formula, symmetry, case, method, remark, result
V2TaMoC4, C2/m, -, GGA-PBEsol, -, density of states within about 0.2 eV of the Fermi energy 0.456 states/eV per atom
Al3Cu, C2/m, -, DFT-LDA, -, density of states within about 0.2 eV of the Fermi energy 0.347 states/eV per atom
ordered Hf1.5Zr0.5N, Amm2, at p = 20 GPa, r2SCAN meta-GGA, -, density of states within about 0.2 eV of the Fermi energy 0.381 states/eV per atom
SrCaFeTaO6, F-43m, -, PW91, -, density of states within about 0.2 eV of the Fermi energy 0.234 states/eV per atom; spin polarisation near the Fermi level 6.13 %; maximum atom-resolved spin moment 3.803 Bohr magnetons
rocksalt hafnium nitride, Fm-3m, -, RPBE, -, density of states within about 0.2 eV of the Fermi energy 0.320 states/eV per atom; mean Fermi speed 10.41 10⁵ m/s
Nb4CN3, Cmmm, +1.12% shear strain between [001] and [010], GGA-PBE, -, density of states within about 0.2 eV of the Fermi energy 0.411 states/eV per atom; E_strain 0.539 meV/atom; stress in shear 1.360 GPa
NiCoI4, C2/m, ε_biax = +1% in the (100) plane, rev-vdW-DF2, -, density of states within about 0.2 eV of the Fermi energy 0.768 states/eV per atom; spin polarisation near the Fermi level 39.97 %; maximum atom-resolved spin moment 1.108 Bohr magnetons; E_strain 1.469 meV/atom; mean in-plane stress σ∥ (positive = tensile) 0.898 GPa
MoLiSe2, R-3m, -, r2SCAN meta-GGA, -, density of states within about 0.2 eV of the Fermi energy 0.760 states/eV per atom; mean Fermi speed 3.172 10⁵ m/s
perovskite AlTi3C, -, -, rVV10, -, density of states within about 0.2 eV of the Fermi energy 0.606 states/eV per atom
AuK2PCl6, Fm-3m, -, LAK, -, density of states within about 0.2 eV of the Fermi energy 0.045 states/eV per atom
ordered Ta0.75Nb0.25Ru, Pmmm, -, r2SCAN meta-GGA, -, density of states within about 0.2 eV of the Fermi energy 0.796 states/eV per atom
Si2Ni, Fm-3m, -, revPBE, -, density of states within about 0.2 eV of the Fermi energy 0.310 states/eV per atom; mean Fermi speed 6.982 10⁵ m/s
ScZn5, P6/mmm, on the lattice of ScNi5, DFT-LDA, -, density of states within about 0.2 eV of the Fermi energy 0.341 states/eV per atom
FeLaS3, Pm-3m, -, GGA-PBE, -, density of states within about 0.2 eV of the Fermi energy 0.735 states/eV per atom; spin polarisation near the Fermi level -68.66 %; maximum atom-resolved spin moment 2.449 Bohr magnetons
CoAgCu2Al6, P3m1, +1.6% uniaxial strain along [0001], DFT-LDA, -, density of states within about 0.2 eV of the Fermi energy 0.213 states/eV per atom
Ta2CoNiSi2, R3m, +2.25% shear strain between [11-20] and [1-100], GGA-PBE, -, density of states within about 0.2 eV of the Fermi energy 0.506 states/eV per atom
AgRu, Cmmm, at p = 9 GPa, GGA-PBE, -, density of states within about 0.2 eV of the Fermi energy 1.105 states/eV per atom; mean Fermi speed 4.269 10⁵ m/s; spin polarisation near the Fermi level 9.15 %; maximum atom-resolved spin moment 0.696 Bohr magnetons
ZrNbO4, P4/mmm, +3.38% shear strain between [110] and [001], r2SCAN meta-GGA, -, density of states within about 0.2 eV of the Fermi energy 0.739 states/eV per atom
LaSmSb2Te2, P4mm, ε_biax = -1.5% in the (100) plane, GGA-PBEsol, -, density of states within about 0.2 eV of the Fermi energy 1.462 states/eV per atom; spin polarisation near the Fermi level 84.87 %; maximum atom-resolved spin moment 5.315 Bohr magnetons; E_strain 3.713 meV/atom; mean in-plane stress σ∥ (positive = tensile) -1.353 GPa
W2NbS6, -, "atomically thin sheet, +1% in-plane biaxial strain", r²SCAN+rVV10, -, density of states within about 0.2 eV of the Fermi energy 0.293 states/eV per atom
CoIrMo2, P3m1, ε_biax = +0.5% in the (0001) plane, GGA-PBEsol, -, density of states within about 0.2 eV of the Fermi energy 0.983 states/eV per atom; mean Fermi speed 3.455 10⁵ m/s; spin polarisation near the Fermi level -19.14 %; maximum atom-resolved spin moment 0.720 Bohr magnetons; E_strain 1.126 meV/atom; mean in-plane stress σ∥ (positive = tensile) 2.760 GPa
SnTiS3Se, -, "atomically thin sheet, +3% in-plane biaxial strain", r²SCAN+rVV10, -, density of states within about 0.2 eV of the Fermi energy 0.143 states/eV per atom
NbFeTe4, P2/m, -, rev-vdW-DF2, -, density of states within about 0.2 eV of the Fermi energy 0.549 states/eV per atom; spin polarisation near the Fermi level -28.72 %; maximum atom-resolved spin moment 0.806 Bohr magnetons
GaNd, Cmcm, ε_biax = -2% in the (010) plane, GGA-PBE, -, density of states within about 0.2 eV of the Fermi energy 2.393 states/eV per atom; mean Fermi speed 1.202 10⁵ m/s; spin polarisation near the Fermi level 53.19 %; maximum atom-resolved spin moment 3.172 Bohr magnetons; E_strain 5.881 meV/atom; mean in-plane stress σ∥ (positive = tensile) -1.659 GPa
Mg2SbTe2, P63/mmc, -, PBE+D3(BJ), doubtful, density of states within about 0.2 eV of the Fermi energy 0.825 states/eV per atom
Al2LaGe2, P-3m1, -, PBE+SOC, -, density of states within about 0.2 eV of the Fermi energy 0.370 states/eV per atom
AgCuPdSn, Pmm2, on the lattice of AgCuNiSn, r2SCAN meta-GGA, doubtful: it relaxed to a cell whose proportions differ from the given one's by over 8%, density of states within about 0.2 eV of the Fermi energy 0.291 states/eV per atom
AlBiLa2O6, P4/mmm, -, GGA-PBEsol, doubtful, density of states within about 0.2 eV of the Fermi energy 0.300 states/eV per atom
WZrTe8, P422, "+2% biaxial strain parallel to (110), zero out-of-plane strain", GGA-PBE, -, density of states within about 0.2 eV of the Fermi energy 0.299 states/eV per atom
NbTiCAs, R3m, -, GGA-PBEsol, -, "density of states within about 0.2 eV of the Fermi energy 0.372 states/eV per atom; mean Fermi speed 2.977 10⁵ m/s; unscreened plasma energy averaged over polarisation directions 2.776 eV; ħω_p,ab 3.208 eV; ωp ∥ c 1.593 eV; direction-averaged ρλ 25.59 10⁻¹⁶ Ω m²"
Al4Ag, P-6m2, ε_biax = +1% in the (11-20) plane, GGA-PBEsol, -, density of states within about 0.2 eV of the Fermi energy 0.367 states/eV per atom; E_strain 0.334 meV/atom; mean in-plane stress σ∥ (positive = tensile) 0.583 GPa
NbW2Mo3, C2/m, -, rev-vdW-DF2, -, density of states within about 0.2 eV of the Fermi energy 0.469 states/eV per atom